| crystal | symmetry | system | method | remark | formation enthalpy [eV per atom] |
|---|---|---|---|---|---|
| ordered SrMg<sub>0.5</sub>Zn<sub>0.5</sub>F<sub>4</sub> | P4/mmm | 2/2 SL | PBEsol+D3(BJ) | doubtful: it includes the strain energy of another functional's geometry | -3.44 |
| ordered Cd<sub>0.25</sub>Zn<sub>0.75</sub>Se<sub>0.5</sub>Te<sub>0.5</sub> | P3m1 | - | DFT-LDA | - | -0.44 |
| ordered Ba<sub>0.5</sub>Sr<sub>0.5</sub>Zr<sub>0.5</sub>Ti<sub>0.5</sub>O<sub>3</sub> | Pm | 1/1 SL | r2SCAN meta-GGA | - | -3.49 |
| Ti<sub>2</sub>TaAlC<sub>2</sub> | P6<sub>3</sub>/mmc | - | DFT (PBE) | doubtful: it includes the strain energy of another functional's geometry | -0.79 |
| Li<sub>2</sub>NaSi | I4/mmm | - | PET-MAD-S 1.6 (machine-learned potential) | - | -0.12 |
| CoNiPtCu3 | P3m1 | 2 + 2 superlattice | r2SCAN meta-GGA | doubtful: it includes the strain energy of another functional's geometry | 0.03 |
| HfSe2 | - | sheet | PBE+D3(BJ) | - | -1.06 |
| NbOS | - | ultrathin sheet | optB86b-vdW | doubtful: it includes the strain energy of another functional's geometry | -1.73 |
| LuAuSn | P6<sub>3</sub>mc | - | optB88-vdW | - | -0.68 |
| ordered Sn<sub>0.5</sub>Ge<sub>0.25</sub>Si<sub>0.25</sub>O<sub>2</sub> | I-4 | - | r2SCAN meta-GGA | doubtful: it includes the strain energy of another functional's geometry | -2.04 |
| Ti<sub>2</sub>V<sub>2</sub>Si<sub>3</sub>Pd | Pmmm | - | PET-OMAD-S (machine-learned potential) | doubtful: it relaxed to a cell whose proportions differ from the given one's by over 8% | -0.55 |
| PtPdTe<sub>2</sub>SeS | Pm | 2/2 SL | DFT (PBEsol) | doubtful: it includes the strain energy of another functional's geometry | -0.33 |
| PdPtCd<sub>4</sub>Zn<sub>2</sub> | Pmm2 | 1/1 SL | PET-MAD-S 1.6 (machine-learned potential) | - | -0.22 |
| ordered CdSnS<sub>0.5</sub>SeTe<sub>0.5</sub> | Pmm2 | 4/4 SL | MACE-MPA-0 (machine-learned potential) | - | -0.41 |
| CoNiAsP | P3m1 | 3/3 SL | DFT (PBEsol) | doubtful: it includes the strain energy of another functional's geometry | -0.41 |
| HfSnCO | R3m | - | SevenNet-0 (machine-learned potential) | - | -1.16 |
| Pd<sub>2</sub>Cu<sub>2</sub>InSnBi<sub>2</sub> | P3m1 | 2/2 SL | r2SCAN meta-GGA | - | -0.17 |
| Sn4TeSSe2 | P4/mmm | 2 + 2 superlattice | r2SCAN meta-GGA | doubtful: it includes the strain energy of another functional's geometry | -0.35 |
| NaAgO | Pmmm | 1/1 SL | DFT-LDA | - | -0.93 |
| ordered TlAl<sub>0.5</sub>Ga<sub>0.5</sub>SeTe | R3m | 2/2 SL | PBE+D3(BJ) | - | -0.21 |
| CoNiSi<sub>2</sub>Ge<sub>2</sub> | R-3m | 2/2 SL | MACE-MPA-0 (machine-learned potential) | - | -0.29 |
| TiGaAl<sub>2</sub>Sb<sub>2</sub>As<sub>2</sub> | Pmm2 | 4/4 SL | r2SCAN meta-GGA | doubtful: it includes the strain energy of another functional's geometry | -0.30 |
| ordered In<sub>0.5</sub>GaAl<sub>0.5</sub>O<sub>3</sub> | R3 | - | r2SCAN meta-GGA | doubtful: it includes the strain energy of another functional's geometry | -2.31 |
| PdPtNi<sub>2</sub>Ge<sub>4</sub> | Pm | 1/1 SL | r2SCAN meta-GGA | doubtful: it includes the strain energy of another functional's geometry | -0.36 |
| BaPbHfSnO<sub>6</sub> | P4mm | 1/1 SL | r2SCAN meta-GGA | - | -2.68 |
| PdNiGe<sub>2</sub> | Pmc2<sub>1</sub> | - | DFT (PBE) | - | -0.37 |
| ScVAlAs | Pm | - | PET-MAD-S 1.6 (machine-learned potential) | - | -0.43 |
| NbWMo<sub>2</sub>C<sub>2</sub>Si<sub>2</sub> | P3m1 | 1/1 SL | PET-OMat-S (machine-learned potential) | - | -0.15 |
| Na<sub>6</sub>BiP | P-6m2 | 1/1 SL | revPBE+D3 | doubtful: it includes the strain energy of another functional's geometry | -0.34 |
| Al2PSb | R3m | - | DFT-LDA | - | -0.34 |
| CoCuAl2 | P4/mmm | - | r2SCAN meta-GGA | doubtful: it includes the strain energy of another functional's geometry | -0.42 |
| ordered Ta<sub>0.5</sub>Nb<sub>0.5</sub>As<sub>0.5</sub>P<sub>0.5</sub> | Cm | 1/1 SL | SevenNet-0 (machine-learned potential) | - | -0.74 |